First-principles data

According to rev-vdW-DF2, HfZrTi2Te8 (P2/m) (-1.5% uniaxial strain along [100]) has an electronic DOS in a window of about ±0.4 eV centered on the Fermi energy of 0.443 states/eV per atom, an energy relative to the unstrained structure of 1.568 meV atom⁻¹ and a uniaxial normal stress (compression negative) of -1.153 GPa.

According to DFT-PBEsol, TaVIr10 (Imm2) (+1.2% biaxial strain in the (001) plane) has an electronic DOS in a window of about ±0.4 eV centered on the Fermi energy of 0.887 states/eV per atom, an energy relative to the unstrained structure of 8.325 meV atom⁻¹ and a ⟨σ∥⟩ (tension positive) of 7.731 GPa.

According to DFT-PBEsol, Ti6TeS (Pm) has an electronic DOS in a window of about ±0.4 eV centered on the Fermi energy of 0.887 states/eV per atom, a frequency of the highest optical mode at Γ in the computed cell of 379.4 cm^-1 and a total energy with respect to the Amm2 configuration with 0% unlike-atom pairs of -1.742 meV atom⁻¹.

According to r2SCAN-L, SnZn2SeS2 (C2/m) (on the lattice of SnNi2SeS2) has an electronic DOS in a window of about ±0.4 eV centered on the Fermi energy of 0.147 states/eV per atom.

According to DFT-PBEsol, Sc3P2Bi (P63/mmc) (-1.5% uniaxial strain along [0001]) (remark: doubtful: the average over energy may be far from the value at the Fermi level itself, and can even change the other way) has an electronic DOS in a window of about ±0.4 eV centered on the Fermi energy of 0.394 states/eV per atom.

According to v2-sregTM, Pb3Si13 (R3m) (at 2 GPa) has an electronic DOS in a window of about ±0.4 eV centered on the Fermi energy of 0.148 states/eV per atom.

According to DFT-HSE06, Ta3HfO8 (I4/mmm) (remark: doubtful: the cells may differ in a second way, such as a distortion that only some of them made, so their differences needn't come from the stated change) has an electronic DOS in a window of about ±0.4 eV centered on the Fermi energy of 0.653 states/eV per atom.

According to MGGAC, DyPtSb (I-4m2) has an electronic DOS in a window of about ±0.4 eV centered on the Fermi energy of 1.134 states/eV per atom and a maximum local spin moment of 4.648 Bohr magnetons.

At the DFT (LDA) level, Hf2RuAl3 (P63/mmc) (+3.6% uniaxial strain along [11-20]) shows an electronic DOS in a window of about ±0.4 eV centered on the Fermi energy of 0.794 states/eV per atom.

According to DFT (LDA), LiNbIrAl (P-42m) has an electronic DOS in a window of about ±0.4 eV centered on the Fermi energy of 0.260 states/eV per atom.

According to DFT-PBEsol, AgCu2Al3In (Amm2) has an electronic DOS in a window of about ±0.4 eV centered on the Fermi energy of 0.363 states/eV per atom.

At the DFT-HSE06 level, Pt6CuSb (P4/mmm) (P4/mmm order with 67% unlike pairs) (remark: doubtful) shows an electronic DOS in a window of about ±0.4 eV centered on the Fermi energy of 0.552 states/eV per atom.